Within PET-OMat-S (machine-learned potential), Cd3SbCl3 (Pm-3m, No. 221) is found to have a speed of sound (longitudinal, polycrystalline) of 3.555 km s⁻¹, a vt (polycrystal) of 1.871 km s⁻¹ and a θD^el of 206.7 K. TaWNiAl (F-43m, No. 216) was studied in EAM (force field), where its speed of sound (longitudinal, polycrystalline) equals 3.977 km s⁻¹, its vt (polycrystal) equals 1.628 km s⁻¹ and its θD^el equals 218.0 K. Within GGA-PBEsol, FeRuPtAu5 (Pmm2, No. 25) is found to have a speed of sound (longitudinal, polycrystalline) of 3.770 km s⁻¹, a vt (polycrystal) of 1.542 km s⁻¹ and a θD^el of 207.3 K. Pb7SnSe8 (Fm-3m, No. 225) (cell parameters taken from Pb7SnS8) was studied in GGA-PBEsol, where its speed of sound (longitudinal, polycrystalline) equals 3.813 km s⁻¹, its vt (polycrystal) equals 2.006 km s⁻¹ and its θD^el equals 227.3 K. Within CHGNet 0.3.0 (machine-learned potential), HfRh3B (Pm-3m, No. 221) is found to have a speed of sound (longitudinal, polycrystalline) of 4.852 km s⁻¹, a vt (polycrystal) of 1.863 km s⁻¹ and a θD^el of 260.6 K. Within GGA-PBEsol, Hg4Se3S (P-43m, No. 215) is found to have a speed of sound (longitudinal, polycrystalline) of 3.028 km s⁻¹, a vt (polycrystal) of 1.343 km s⁻¹ and a θD^el of 148.4 K. La4VP2Se (P2/m, No. 10) was studied in HSE (remark: not the ground state), where its speed of sound (longitudinal, polycrystalline) equals 4.272 km s⁻¹, its vt (polycrystal) equals 2.312 km s⁻¹ and its θD^el equals 250.9 K. rock-salt InN (Fm-3m) (at 1 GPa) was studied in MACE-MPA-0 (machine-learned potential), where its speed of sound (longitudinal, polycrystalline) equals 6.068 km s⁻¹, its vt (polycrystal) equals 3.408 km s⁻¹ and its θD^el equals 481.9 K. In experiments on InN (wurtzite, P63mc) at ambient pressure, the Debye temperature is 660 K (calorimetric, calorimetry).